First-principles data

crystal & theory & remark & result \\
\hline
BN/WSe2 heterobilayer & HSE06 with r2SCAN's spin-orbit shift & - & computed lower sheet's gap 1.72 eV; computed upper sheet's gap 5.65 eV \\
Mo0.5W0.5S2/MoSe2 heterobilayer & HSE06 with r2SCAN's spin-orbit shift & - & computed lower sheet's gap 1.79 eV; computed upper sheet's gap 2.05 eV \\
BiTeI/PbI2 heterobilayer & HSE06 with r2SCAN's spin-orbit shift & - & computed lower sheet's gap 2.54 eV; computed upper sheet's gap 1.17 eV \\
Bi2Te2Se/In2Se3-tet heterobilayer & HSE06 with r2SCAN's spin-orbit shift & - & computed lower sheet's gap 1.50 eV \\
LaOCl/antimonene heterobilayer & HSE06 with r2SCAN's spin-orbit shift & - & computed lower sheet's gap 1.47 eV; computed upper sheet's gap 5.90 eV \\
In2Se3-oct/ZrSe2 heterobilayer & HSE06 with r2SCAN's spin-orbit shift & - & computed lower sheet's gap 1.08 eV; computed upper sheet's gap 1.50 eV \\
SnO/Mo0.75W0.25Se2 heterobilayer & HSE06 with r2SCAN's spin-orbit shift & - & computed lower sheet's gap 1.78 eV; computed upper sheet's gap 3.96 eV \\
PtSTe/MoSe2 heterobilayer & HSE06 with r2SCAN's spin-orbit shift & - & computed lower sheet's gap 1.79 eV; computed upper sheet's gap 1.23 eV \\
CF/GeS heterobilayer & HSE06 with r2SCAN's spin-orbit shift & - & computed lower sheet's gap 2.38 eV; computed upper sheet's gap 4.91 eV \\
SnO/WS2 heterobilayer & HSE06 with r2SCAN's spin-orbit shift & - & computed lower sheet's gap 2.04 eV; computed upper sheet's gap 3.96 eV \\
Mo0.75W0.25Se2/PtS2 heterobilayer & HSE06 with r2SCAN's spin-orbit shift & - & computed lower sheet's gap 2.62 eV; computed upper sheet's gap 1.78 eV \\
HfSeS/ZrS2 heterobilayer & HSE06 with r2SCAN's spin-orbit shift & - & computed lower sheet's gap 1.98 eV; computed upper sheet's gap 1.41 eV \\
PbO on MoTe2 & HSE06 with r2SCAN's spin-orbit shift & - & computed lower sheet's gap 1.37 eV; computed upper sheet's gap 3.56 eV \\
BiTeI on HfSeS & HSE06 with r2SCAN's spin-orbit shift & - & computed lower sheet's gap 1.41 eV; computed upper sheet's gap 1.17 eV \\
GaSe/HfNBr heterobilayer & HSE06 with r2SCAN's spin-orbit shift & - & computed lower sheet's gap 2.97 eV; computed upper sheet's gap 2.98 eV \\
MgAl2S4/HfS3 heterobilayer & HSE06 with r2SCAN's spin-orbit shift & - & computed lower sheet's gap 1.94 eV; computed upper sheet's gap 3.02 eV \\
BiOI on SnSb2Te4 & HSE06 with r2SCAN's spin-orbit shift & - & computed lower sheet's gap 0.585 eV; computed upper sheet's gap 2.01 eV \\
YOI on WTeSe & HSE06 with r2SCAN's spin-orbit shift & - & computed lower sheet's gap 1.49 eV; computed upper sheet's gap 4.44 eV \\
MoSTe/ZrS2 heterobilayer & HSE06 with r2SCAN's spin-orbit shift & unreliable, as it has next to no gap & computed lower sheet's gap 1.98 eV; computed upper sheet's gap 1.49 eV \\
MoSe2 on BiBrTe & HSE06 with r2SCAN's spin-orbit shift & - & computed lower sheet's gap 1.41 eV; computed upper sheet's gap 1.79 eV \\
WSTe on BiTeBr & HSE06 with r2SCAN's spin-orbit shift & unreliable, as it has next to no gap & computed lower sheet's gap 1.41 eV; computed upper sheet's gap 1.65 eV \\
CdBr2 on HfSeS & HSE06 with r2SCAN's spin-orbit shift & - & computed lower sheet's gap 1.41 eV; computed upper sheet's gap 4.38 eV \\
HfS2/PtSTe heterobilayer & HSE06 with r2SCAN's spin-orbit shift & unreliable, as it has next to no gap & computed lower sheet's gap 1.23 eV; computed upper sheet's gap 2.01 eV \\
SnSe2/MoSi2N4 heterobilayer & HSE06 with r2SCAN's spin-orbit shift & - & computed lower sheet's gap 2.40 eV; computed upper sheet's gap 1.45 eV \\